Computed values

Compound  Space group  Functional  Result
CaMg2Zn9  #166  r²SCAN  resistivity ρ_a at T = 300 K 15 uOhm cm; resistivity parallel to c at 300 K 14 uOhm cm
YScZn2Sn2  #194  r²SCAN  resistivity ρ_a at T = 300 K 22 uOhm cm; resistivity parallel to c at 300 K 49 uOhm cm
SrRh2Sn2  #129  r²SCAN  resistivity ρ_a at T = 300 K 28 uOhm cm; resistivity parallel to c at 300 K 86 uOhm cm
Y8C3OSe4  #166  r²SCAN  resistivity ρ_a at T = 300 K 32 uOhm cm; resistivity parallel to c at 300 K 44 uOhm cm
BaRhPdSn2  #129  PBEsol + SOC  resistivity ρ_a at T = 300 K 23 uOhm cm; resistivity parallel to c at 300 K 49 uOhm cm
CoTe2  #164  PBEsol + SOC  resistivity ρ_a at T = 300 K 20 uOhm cm; resistivity parallel to c at 300 K 46 uOhm cm
C14 MgIr2  -  PBEsol + SOC  resistivity ρ_a at T = 300 K 55 uOhm cm; resistivity parallel to c at 300 K 43 uOhm cm
Zr2Ga3  Fdd2  r²SCAN  resistivity ρ_a at T = 300 K 43 uOhm cm; 300 K resistivity in the b direction 63 uOhm cm; resistivity parallel to c at 300 K 27 uOhm cm